Relaxed structures from a DFT study of an adlayer of CHC on Rh(100)

They can include metastable forms and reference structures, such as a clean host or a free molecule. Learned potentials proposed many of the starting structures, and made any amorphous part.

A slab (C26H13Rh80), relaxed in rev-vdW-DF2 with the first 48 atoms held:
119
Lattice="10.7803 0 0 0 10.7803 0 0 0 25" pbc="T T F"
Rh 0 0 6
Rh 2.695 0 6
Rh 5.39 0 6
Rh 8.085 0 6
Rh 0 2.695 6
Rh 2.695 2.695 6
Rh 5.39 2.695 6
Rh 8.085 2.695 6
Rh 0 5.39 6
Rh 2.695 5.39 6
Rh 5.39 5.39 6
Rh 8.085 5.39 6
Rh 0 8.085 6
Rh 2.695 8.085 6
Rh 5.39 8.085 6
Rh 8.085 8.085 6
Rh 1.347 1.347 7.906
Rh 4.043 1.347 7.906
Rh 6.738 1.347 7.906
Rh 9.433 1.347 7.906
Rh 1.347 4.043 7.906
Rh 4.043 4.043 7.906
Rh 6.738 4.043 7.906
Rh 9.433 4.043 7.906
Rh 1.347 6.738 7.906
Rh 4.043 6.738 7.906
Rh 6.738 6.738 7.906
Rh 9.433 6.738 7.906
Rh 1.347 9.433 7.906
Rh 4.043 9.433 7.906
Rh 6.738 9.433 7.906
Rh 9.433 9.433 7.906
Rh 0 0 9.811
Rh 2.695 0 9.811
Rh 5.39 0 9.811
Rh 8.085 0 9.811
Rh 0 2.695 9.811
Rh 2.695 2.695 9.811
Rh 5.39 2.695 9.811
Rh 8.085 2.695 9.811
Rh 0 5.39 9.811
Rh 2.695 5.39 9.811
Rh 5.39 5.39 9.811
Rh 8.085 5.39 9.811
Rh 0 8.085 9.811
Rh 2.695 8.085 9.811
Rh 5.39 8.085 9.811
Rh 8.085 8.085 9.811
Rh 6.742 4.034 11.632
Rh 6.712 1.324 11.697
Rh 1.352 1.373 11.703
Rh 4.005 1.362 11.71
Rh 9.449 1.362 11.695
Rh 1.362 4.048 11.733
Rh 4.054 4.021 11.74
Rh 9.456 4.08 11.657
Rh 1.377 6.731 11.707
Rh 4.048 6.713 11.704
Rh 9.462 6.734 11.698
Rh 6.728 6.77 11.727
Rh 1.319 9.441 11.681
Rh 4.044 9.39 11.67
Rh 6.732 9.437 11.676
Rh 9.392 9.44 11.697
Rh 8.153 2.755 13.533
Rh 5.278 10.745 13.587
Rh 2.589 0.083 13.696
Rh 5.474 5.329 13.736
Rh 8.221 5.406 13.718
Rh 2.712 8.066 13.712
Rh 8.058 8.102 13.733
Rh 10.755 8.123 13.732
Rh 0.005 2.761 13.766
Rh 0.014 5.49 13.762
Rh 7.938 0.074 13.871
Rh 10.699 0.077 13.872
Rh 5.463 2.589 13.883
Rh 2.663 2.661 14.009
Rh 2.803 5.439 13.95
Rh 5.393 8.055 13.986
C 6.766 3.97 14.535
C 4.004 9.342 14.53
C 9.156 1.457 14.64
C 1.423 4.158 14.619
C 6.623 6.663 14.62
C 1.379 9.172 14.598
C 9.498 9.398 14.628
C 4.127 3.734 14.701
C 6.469 0.899 15.005
C 7.953 3.991 15.191
C 7.819 6.696 15.248
C 3.961 10.542 15.157
C 10.302 1.515 15.345
C 0.238 4.141 15.28
C 4.242 4.928 15.337
C 8.346 9.444 15.325
C 1.348 10.352 15.268
C 10.589 6.766 15.359
C 2.698 6.918 15.432
C 6.008 1.743 15.85
C 2.559 2.241 15.938
C 5.58 8.32 15.954
H 4.037 0.184 16.154
H 8.349 3.886 16.199
H 10.66 4.156 16.305
H 8.214 6.742 16.255
H 7.91 9.357 16.316
H 1.455 10.685 16.297
H 10.683 1.543 16.362
H 4.35 5.298 16.351
C 10.502 6.867 16.591
C 2.718 7.112 16.653
H 5.852 2.2 16.814
C 2.527 2.166 17.161
C 5.701 8.46 17.163
H 10.522 7.013 17.652
H 2.724 7.277 17.711
H 2.501 2.076 18.228
H 5.763 8.58 18.225

A slab (C26H13Rh80), relaxed in rev-vdW-DF2 with the first 48 atoms held:
119
Lattice="10.7803 0 0 0 10.7803 0 0 0 25" pbc="T T F"
Rh 0 0 6
Rh 2.695 0 6
Rh 5.39 0 6
Rh 8.085 0 6
Rh 0 2.695 6
Rh 2.695 2.695 6
Rh 5.39 2.695 6
Rh 8.085 2.695 6
Rh 0 5.39 6
Rh 2.695 5.39 6
Rh 5.39 5.39 6
Rh 8.085 5.39 6
Rh 0 8.085 6
Rh 2.695 8.085 6
Rh 5.39 8.085 6
Rh 8.085 8.085 6
Rh 1.347 1.347 7.906
Rh 4.043 1.347 7.906
Rh 6.738 1.347 7.906
Rh 9.433 1.347 7.906
Rh 1.347 4.043 7.906
Rh 4.043 4.043 7.906
Rh 6.738 4.043 7.906
Rh 9.433 4.043 7.906
Rh 1.347 6.738 7.906
Rh 4.043 6.738 7.906
Rh 6.738 6.738 7.906
Rh 9.433 6.738 7.906
Rh 1.347 9.433 7.906
Rh 4.043 9.433 7.906
Rh 6.738 9.433 7.906
Rh 9.433 9.433 7.906
Rh 0 0 9.811
Rh 2.695 0 9.811
Rh 5.39 0 9.811
Rh 8.085 0 9.811
Rh 0 2.695 9.811
Rh 2.695 2.695 9.811
Rh 5.39 2.695 9.811
Rh 8.085 2.695 9.811
Rh 0 5.39 9.811
Rh 2.695 5.39 9.811
Rh 5.39 5.39 9.811
Rh 8.085 5.39 9.811
Rh 0 8.085 9.811
Rh 2.695 8.085 9.811
Rh 5.39 8.085 9.811
Rh 8.085 8.085 9.811
Rh 4.029 9.457 11.649
Rh 4.024 1.345 11.668
Rh 6.724 1.343 11.666
Rh 1.363 1.36 11.732
Rh 9.463 1.353 11.66
Rh 4.08 4.046 11.673
Rh 9.435 4.038 11.717
Rh 1.323 4.065 11.724
Rh 6.752 4.088 11.709
Rh 1.332 6.739 11.707
Rh 4.027 6.74 11.718
Rh 6.746 6.736 11.745
Rh 9.432 6.718 11.748
Rh 1.348 9.427 11.679
Rh 6.739 9.385 11.68
Rh 9.425 9.408 11.654
Rh 5.434 0.022 13.604
Rh 10.755 0.006 13.64
Rh 8.056 2.627 13.59
Rh 8.094 10.772 13.59
Rh 2.804 2.724 13.657
Rh 5.454 2.695 13.747
Rh 5.398 8.128 13.706
Rh 2.733 5.45 13.792
Rh 2.644 8.216 13.761
Rh 8.091 5.318 13.95
Rh 5.475 5.472 13.901
Rh 10.737 8.053 13.864
Rh 2.714 0.192 13.952
Rh 0.107 2.522 13.954
Rh 7.94 8.121 13.957
Rh 0.022 5.312 14.122
C 9.368 9.402 14.532
C 3.989 9.557 14.498
C 6.798 1.06 14.625
C 4.153 4.188 14.581
C 9.367 3.453 14.692
C 1.483 3.764 14.668
C 9.105 6.791 14.688
C 3.677 6.88 14.735
C 1.308 9.849 14.68
C 5.146 9.551 15.196
C 9.39 10.576 15.196
C 6.822 2.243 15.257
C 4.088 3.029 15.265
C 4.918 6.888 15.289
C 1.328 8.639 15.301
C 9.338 4.574 15.437
C 1.56 4.899 15.414
C 10.278 6.822 15.397
C 6.729 5.132 15.531
C 2.9 0.523 15.893
C 0.12 2.113 15.889
C 7.586 8.279 15.902
H 9.364 0.231 16.189
H 6.901 2.683 16.245
H 5.554 9.594 16.199
H 4.043 2.595 16.259
H 5.342 7.007 16.283
H 1.436 8.338 16.34
H 9.259 4.812 16.492
H 1.674 5.155 16.465
H 10.498 6.93 16.457
C 6.709 4.972 16.761
C 3.046 0.498 17.108
C 0.075 2.068 17.111
C 7.566 8.369 17.122
H 6.676 4.877 17.828
H 3.131 0.571 18.173
H 0.114 1.907 18.169
H 7.489 8.445 18.188

A slab (C26H13Rh80), relaxed in rev-vdW-DF2 with the first 48 atoms held:
119
Lattice="10.7803 0 0 0 10.7803 0 0 0 25" pbc="T T F"
Rh 0 0 6
Rh 2.695 0 6
Rh 5.39 0 6
Rh 8.085 0 6
Rh 0 2.695 6
Rh 2.695 2.695 6
Rh 5.39 2.695 6
Rh 8.085 2.695 6
Rh 0 5.39 6
Rh 2.695 5.39 6
Rh 5.39 5.39 6
Rh 8.085 5.39 6
Rh 0 8.085 6
Rh 2.695 8.085 6
Rh 5.39 8.085 6
Rh 8.085 8.085 6
Rh 1.347 1.347 7.906
Rh 4.043 1.347 7.906
Rh 6.738 1.347 7.906
Rh 9.433 1.347 7.906
Rh 1.347 4.043 7.906
Rh 4.043 4.043 7.906
Rh 6.738 4.043 7.906
Rh 9.433 4.043 7.906
Rh 1.347 6.738 7.906
Rh 4.043 6.738 7.906
Rh 6.738 6.738 7.906
Rh 9.433 6.738 7.906
Rh 1.347 9.433 7.906
Rh 4.043 9.433 7.906
Rh 6.738 9.433 7.906
Rh 9.433 9.433 7.906
Rh 0 0 9.811
Rh 2.695 0 9.811
Rh 5.39 0 9.811
Rh 8.085 0 9.811
Rh 0 2.695 9.811
Rh 2.695 2.695 9.811
Rh 5.39 2.695 9.811
Rh 8.085 2.695 9.811
Rh 0 5.39 9.811
Rh 2.695 5.39 9.811
Rh 5.39 5.39 9.811
Rh 8.085 5.39 9.811
Rh 0 8.085 9.811
Rh 2.695 8.085 9.811
Rh 5.39 8.085 9.811
Rh 8.085 8.085 9.811
Rh 1.375 1.341 11.716
Rh 4.059 1.341 11.658
Rh 9.452 1.327 11.703
Rh 6.765 1.365 11.714
Rh 4.059 4.034 11.67
Rh 9.425 4.016 11.702
Rh 1.333 4.067 11.674
Rh 6.73 4.078 11.683
Rh 1.343 6.74 11.697
Rh 4.014 6.732 11.724
Rh 6.725 6.744 11.69
Rh 9.414 6.729 11.677
Rh 1.348 9.41 11.709
Rh 6.778 9.397 11.682
Rh 4.008 9.452 11.701
Rh 9.414 9.472 11.721
Rh 10.65 8.056 13.601
Rh 5.567 10.708 13.594
Rh 5.363 2.64 13.704
Rh 2.676 2.713 13.688
Rh 8.024 2.701 13.724
Rh 8.1 5.456 13.695
Rh 5.405 8.042 13.674
Rh 2.757 5.434 13.78
Rh 0.1 10.704 13.775
Rh 2.938 0.11 13.93
Rh 10.703 2.639 13.866
Rh 0.053 5.4 13.878
Rh 5.497 5.394 13.887
Rh 7.905 8.252 13.925
Rh 8.305 10.738 13.939
Rh 2.579 8.224 14.006
C 6.844 1.048 14.595
C 1.543 1.292 14.57
C 1.354 3.886 14.622
C 4.144 4.159 14.599
C 9.343 4.227 14.602
C 9.098 6.921 14.558
C 4.094 9.414 14.56
C 3.701 6.844 14.766
C 0.782 9.242 14.946
C 6.646 2.221 15.233
C 10.287 6.825 15.215
C 5.286 9.476 15.193
C 0.417 1.259 15.31
C 4.015 2.997 15.262
C 9.288 3.089 15.316
C 4.965 6.795 15.274
C 1.461 5.001 15.365
C 6.881 5.104 15.397
C 1.611 8.723 15.807
C 8.657 0.05 15.865
C 3.144 0.317 15.917
C 7.73 8.189 15.875
H 3.982 2.541 16.246
H 6.636 2.609 16.246
H 5.434 6.932 16.247
H 10.576 6.993 16.25
H 5.76 9.485 16.169
H 0.106 1.162 16.344
H 9.195 2.69 16.322
H 1.496 5.332 16.399
C 7.03 4.955 16.617
H 1.975 8.708 16.824
C 8.76 0.259 17.07
C 3.275 0.412 17.13
C 7.636 8.005 17.082
H 7.214 4.875 17.67
H 8.851 0.273 18.137
H 7.575 7.95 18.15
H 3.392 0.478 18.193

A slab (C26H13Rh80), relaxed in rev-vdW-DF2 with the first 48 atoms held:
119
Lattice="10.7803 0 0 0 10.7803 0 0 0 25" pbc="T T F"
Rh 0 0 6
Rh 2.695 0 6
Rh 5.39 0 6
Rh 8.085 0 6
Rh 0 2.695 6
Rh 2.695 2.695 6
Rh 5.39 2.695 6
Rh 8.085 2.695 6
Rh 0 5.39 6
Rh 2.695 5.39 6
Rh 5.39 5.39 6
Rh 8.085 5.39 6
Rh 0 8.085 6
Rh 2.695 8.085 6
Rh 5.39 8.085 6
Rh 8.085 8.085 6
Rh 1.347 1.347 7.906
Rh 4.043 1.347 7.906
Rh 6.738 1.347 7.906
Rh 9.433 1.347 7.906
Rh 1.347 4.043 7.906
Rh 4.043 4.043 7.906
Rh 6.738 4.043 7.906
Rh 9.433 4.043 7.906
Rh 1.347 6.738 7.906
Rh 4.043 6.738 7.906
Rh 6.738 6.738 7.906
Rh 9.433 6.738 7.906
Rh 1.347 9.433 7.906
Rh 4.043 9.433 7.906
Rh 6.738 9.433 7.906
Rh 9.433 9.433 7.906
Rh 0 0 9.811
Rh 2.695 0 9.811
Rh 5.39 0 9.811
Rh 8.085 0 9.811
Rh 0 2.695 9.811
Rh 2.695 2.695 9.811
Rh 5.39 2.695 9.811
Rh 8.085 2.695 9.811
Rh 0 5.39 9.811
Rh 2.695 5.39 9.811
Rh 5.39 5.39 9.811
Rh 8.085 5.39 9.811
Rh 0 8.085 9.811
Rh 2.695 8.085 9.811
Rh 5.39 8.085 9.811
Rh 8.085 8.085 9.811
Rh 9.443 1.378 11.636
Rh 9.489 6.737 11.634
Rh 4.004 1.301 11.704
Rh 1.348 1.386 11.68
Rh 6.699 1.389 11.657
Rh 4.078 3.999 11.707
Rh 6.757 4.043 11.688
Rh 9.446 4.036 11.668
Rh 1.338 4.06 11.709
Rh 1.359 6.721 11.74
Rh 4.062 6.742 11.67
Rh 4.02 9.412 11.691
Rh 6.703 9.449 11.746
Rh 9.37 9.439 11.662
Rh 1.32 9.422 11.755
Rh 6.862 6.756 11.858
Rh 8.04 0.225 13.559
Rh 2.857 5.33 13.589
Rh 10.536 8.196 13.615
Rh 10.689 0.074 13.682
Rh 10.738 2.751 13.689
Rh 8.571 5.421 13.74
Rh 5.274 7.996 13.725
Rh 5.3 2.599 13.769
Rh 2.587 10.753 13.762
Rh 2.562 2.723 13.927
Rh 5.656 5.285 13.929
C 7.138 7.134 13.907
Rh 5.304 10.642 13.89
Rh 7.982 2.867 13.985
Rh 2.483 8.048 13.987
Rh 0.451 5.559 14.323
Rh 8.01 8.751 14.53
C 9.381 1.562 14.567
C 3.757 6.731 14.585
C 1.094 9.29 14.592
C 6.632 1.108 14.652
C 3.856 1.433 14.655
C 9.734 6.734 14.739
C 4.478 4.071 14.803
C 10.018 4.162 14.799
C 7.162 6.144 14.919
C 9.338 0.378 15.223
C 6.017 9.275 15.208
C 3.198 4.141 15.266
C 4.894 6.615 15.3
C 1.165 10.465 15.251
C 3.926 0.286 15.356
C 6.647 2.242 15.391
C 1.216 2.491 15.45
C 8.769 4.112 15.367
C 9.539 7.888 15.469
H 7.269 6.299 15.993
C 2.765 8.279 15.952
H 2.735 4.353 16.23
C 0.782 5.692 16.249
C 6.823 9.091 16.209
H 9.312 0.022 16.251
H 1.171 0.095 16.253
H 5.147 6.801 16.338
H 3.843 10.631 16.347
H 6.471 2.548 16.42
H 8.435 4.321 16.384
H 9.999 8.154 16.425
C 1.014 2.418 16.668
C 2.907 8.431 17.157
H 7.018 9.142 17.273
C 0.834 5.752 17.47
H 0.765 2.43 17.71
H 2.989 8.501 18.222
H 0.988 5.853 18.524
